Simulation summary

uncharged aqueous species [Hf(C₆H₁₂NO₃)(OH)(H₂O)₂], capped octahedral, singlet, ligand bound by 3 alcohol O and 1 amine N; ligand, in any protonation state: triethanolamine | B3LYP-D4/C-PCM with no outer waters | highest harmonic wavenumber: 3836 cm-1
aqueous [VO(C₂H₃O₂)(H₂O)₄]⁺ ion, distorted octahedral, doublet, ligand bound by 1 carboxyl O; ligand, in any protonation state: acetate | B3LYP-D4/C-PCM with no outer waters | highest harmonic wavenumber: 3829 cm-1
aqueous [As(C3H3O4)2(OH)4]⁻, octahedral, singlet, ligand bound by 2 carboxyl O, protonated at carboxyl O ×2; ligand, in any protonation state: malonate | B3LYP-D4/C-PCM with no outer waters | highest harmonic wavenumber: 3770 cm-1
uncharged aqueous species [Mn(C₂H₃O₂)₂(H₂O)₃], distorted octahedral, sextet, ligand bound by 3 carboxyl O; ligand, in any protonation state: acetate | B3LYP-D4/C-PCM with no outer waters | highest harmonic wavenumber: 3833 cm-1
uncharged aqueous species [Mn(C₆H₆O₇)(H₂O)₃], octahedral, sextet, ligand bound by 1 alcohol OH and 2 carboxyl O, protonated at carboxyl O and coordinated alcohol O; ligand, in any protonation state: citrate | B3LYP-D4/C-PCM with no outer waters | highest harmonic wavenumber: 3830 cm-1
aqueous [Zn(C₅H₁₀NO₂S)(H₂O)₃]⁺ ion, octahedral, singlet, ligand bound by 1 amine N, 1 carboxyl O and 1 thioether S; ligand, in any protonation state: L-methioninate | B3LYP-D4/C-PCM with no outer waters | highest harmonic wavenumber: 3832 cm-1
[Fe(C₆H₁₅NO₃)(H₂O)₅]3+ in water, octahedral, sextet, ligand bound by 1 alcohol O, protonated at alcohol O ×2 and amine N; ligand, in any protonation state: triethanolamine | B3LYP-D4/C-PCM with no outer waters | highest harmonic wavenumber: 3821 cm-1
[Hg(C₃H₄N₂)₂(H₂O)₂]²⁺ dissolved in water, distorted seesaw, singlet, ligand bound by 2 ring N, protonated at ring N ×2; ligand, in any protonation state: pyrazole | B3LYP-D4/C-PCM with no outer waters | highest harmonic wavenumber: 3842 cm-1
aqueous [Mn(C₃H₂O₄)(H₂O)₄]⁺ ion, octahedral, quintet, ligand bound by 2 carboxyl O; ligand, in any protonation state: malonate | B3LYP-D4/C-PCM with no outer waters | highest harmonic wavenumber: 3827 cm-1
aqueous [Ru(HO2)3(H2O)3]⁺, distorted octahedral, singlet, ligand bound by 3 O, protonated at O ×3; ligand, in any protonation state: peroxide | B3LYP-D4/C-PCM with no outer waters (remark: a structure keeps a stray imaginary mode) | highest harmonic wavenumber: 3807 cm-1
aqueous [Ru(H2PO4)(OH)3(H2O)2], octahedral, triplet, ligand bound by 1 phosphoryl O, protonated at phosphoryl O ×2; ligand, in any protonation state: phosphate | B3LYP-D4/C-PCM with no outer waters | highest harmonic wavenumber: 3795 cm-1
aqueous [Hf(C6H5O3)(OH)3(H2O)], distorted octahedral, singlet, ligand bound by 1 carbonyl O and 1 phenolic O; ligand, in any protonation state: maltolate | B3LYP-D4/C-PCM with no outer waters | highest harmonic wavenumber: 3849 cm-1
aqueous [Zn(C7H3NO4)(H2O)4], octahedral, singlet, ligand bound by 1 carboxyl O and 1 ring N; ligand, in any protonation state: dipicolinate | B3LYP-D4/C-PCM with no outer waters | highest harmonic wavenumber: 3835 cm-1